Calculated properties

CH$_{3}$OH adsorbed on the (100) facet of NiAl with Al as the terminating layer
functional: optB88-vdW//rev-vdW-DF2
remark: the same calculation in rev-vdW-DF2 missed its lab check on binding energies
harmonic free energy of adsorption at 10 Pa (200 °C): 0.13 eV
harmonic free energy of adsorption at 10 Pa (300 °C): 0.37 eV
harmonic free energy of adsorption at 10 Pa (400 °C): 0.60 eV

Al(CH$_{3}$)Cl$_{2}$ adsorbate on Al/Cu-terminated θ-phase CuAl$_{2}$(101)
functional: optB88-vdW//rev-vdW-DF2
remark: the same calculation in rev-vdW-DF2 missed its lab check on binding energies
harmonic free energy of adsorption at 10 Pa (200 °C): -0.15 eV
harmonic free energy of adsorption at 10 Pa (300 °C): 0.11 eV
harmonic free energy of adsorption at 10 Pa (400 °C): 0.36 eV